DFT results

Cs2MgH4 (space group I4/mmm), ε_biax = +2.4% in the (100) plane | r2SCAN (remark: without LO-TO splitting) | highest zone-center phonon frequency: 1020 cm-1
ordered CdSiAs0.5P1.5 (space group C2) | HSE06 (remark: without LO-TO splitting) | highest zone-center phonon frequency: 487 cm-1